{"formula": "Mg2HgSSe2", "sg": "I-4m2", "xc": "PBEsol", "direction-averaged hole mass mh (harmonic mean) [mₑ]": 0.340, "modulus of rigidity (Hill average) [GPa]": 15.23, "E_Hill [GPa]": 41.61, "second-order elastic constant C11 [GPa]": 79.54, "second-order elastic constant C12 [GPa]": 35.10}